Calculated properties

Calculations on a neutral Tl-site vacancy (V(Tl)) (site 2 of 2) in monoclinic FrTl₂In (space group P2₁/m, monoclinic) (32-atom supercell, referenced to the pure elements) with SG4 (remark: doubtful: it includes the strain energy of another functional's geometry) yield a formation enthalpy of 0.39 eV. Calculations on a neutral Zr vacancy in a sheet of Zr2TaS6 (27-atom cell) with DFT-HSE06 (remark: doubtful) yield a DOS within ~0.4 eV of EF of 0.307 states/eV per atom. With PET-OMat-S (machine-learned potential), we obtain for monoclinic ZrTi₃Co₂Ge₂ (space group Pm, monoclinic) a Debye temperature ΘD from the average sound velocity of 421.5 K. Calculations on Cu4Al (space group P21/m) with DFT-PBEsol yield a DOS within ~0.2 eV of EF of 0.298 states/eV per atom. With r²SCAN-L, we obtain for orthorhombic PuOsB₄ (space group Cmmm, orthorhombic) (remark: not the ground state) a DOS within ~0.4 eV of EF of 0.482 states/eV per atom, a spin polarisation near the Fermi level of 52.31 % and a maximum site-projected spin moment of 4.487 Bohr magnetons. Calculations on rhombohedral Zr₂Pt₂GeSi (space group R3m, rhombohedral) with MACE-MPA-0 (machine-learned potential) yield a B0 of 173 GPa. Calculations on a neutral N-site vacancy (V(N)) (site 2 of 2) in orthorhombic ScInN₂ (space group Pmc2₁, orthorhombic) (supercell size: 32 atoms) with r²SCAN+D3(BJ)-ATM yield a total spin moment per cell of 0.999 Bohr magnetons and a maximum site-projected spin moment of 0.071 Bohr magnetons. With HSE06+D3(BJ), we obtain for a neutral S vacancy (site 1 of 4) in TaNb2WS8 (space group Imm2) (24-atom cell, from the pure elements) (remark: doubtful: it includes the strain energy of another functional's geometry) a formation enthalpy of 3.90 eV. Calculations on Ge substituting for In (site 1 of 2) in In3Te4 (space group R-3m) (1 in 12) with HSE06+D3(BJ) yield a substitutional energy of 0.76 eV. With SevenNet-l3i5 (machine-learned potential), we obtain for an orthorhombic VPd(100) slab (space group Pnma, orthorhombic) (film 13.8 angstroms in thickness) a γ_surf of 1.34 J/m². Calculations on substitutional Ag on the Pd site (Ag(Pd)) in tetragonal Pt₉Pd₂Sb (space group P4/mmm, tetragonal) (1 out of 8) with r²SCAN+rVV10+SOC (remark: doubtful: it includes the strain energy of another functional's geometry) yield a substitutional energy of 0.19 eV. Calculations on the (110) surface of GaSn2Sb (space group I-42d) (11.2 Å film) with DFT-r2SCAN yield a γ_surf of 0.63 J/m². Calculations on monoclinic Hf₂TiSe₂Te₄ (space group C2/m, monoclinic) with DFT (LDA) (remark: doubtful: it includes the strain energy of another functional's geometry) yield a ΔEf of -0.91 eV atom⁻¹. With PBEsol+DMFT, we obtain for orthorhombic Sr₃CaFePtO₈ (space group Amm2, orthorhombic) a largest persistent d-electron local moment in the paramagnet of 3.780 Bohr magnetons and a max. d-shell μ_inst of 3.921 Bohr magnetons. With DFT-PBEsol, we obtain for orthorhombic Hf₃CoGe₂ (space group Pnma, orthorhombic) (remark: without LO-TO splitting) a top zone-centre optical mode of 301 1/cm. Calculations on a triclinic BaAs₂Te₂Se₆(110) slab (space group P-1, triclinic) (film 4.3 angstroms in thickness) with HSEsol yield a calculated direct gap Eg,dir of 1.809 eV. Calculations on a trigonal RbGeVCl₆(11-20) slab (space group P312, trigonal) (film 6.5 angstroms in thickness) with DFT-HSE06 yield a calculated energy band gap of 3.10 eV. Calculations on an orthorhombic Cd₃Se₂Te(010) slab (space group Fdd2, orthorhombic) (film 6.6 angstroms in thickness) with DFT-HSE06 yield an ionization potential of 6.06 eV. With DFT-r2SCAN, we obtain for monoclinic Ir₇Rh₃ (space group C2/m, monoclinic) a mean atomic volume of 14.0 Å^3/atom. With DFT-PBEsol, we obtain for orthorhombic CaZn₂AlSn (space group F222, orthorhombic) (remark: doubtful: it relaxed to a cell whose proportions differ from the given one's by over 8%) a mean atomic volume of 20.4 Å^3/atom. With vdW-DF-cx, we obtain for a sheet of ZrSnSe4 (space group Pmn21) (3 layers) a work function Φ of 5.99 eV. With MN15, we obtain for substitutional Zn on the Mg site (Zn(Mg)) (site 2 of 2) in trigonal Mg₂SiO₄ (space group P-3m1, trigonal) (1 out of 12) a calculated maximum bandgap in the neighbourhood of the Fermi energy of 8.042 eV and a calculated gap between the highest occupied and lowest unoccupied levels of 8.042 eV. In experiments on undoped Mg2SiO4 (forsterite, Pnma), the optical gap is 7.5 eV (single crystal, onset of absorption, possibly excitonic, band gap may be higher, optical transmission). With rev-vdW-DF2, we obtain for Cu substituting for Pd (site 2 of 3) in Zr3Pd4 (space group R-3) (1 in 16) (remark: doubtful: it includes the strain energy of another functional's geometry) a substitutional energy of 1.12 eV. Calculations on Ta substituting for W in NbW3CN3 (space group P-6m2) (1 in 9) with DFT-PBEsol yield a DOS within ~0.4 eV of EF of 0.319 states/eV per atom.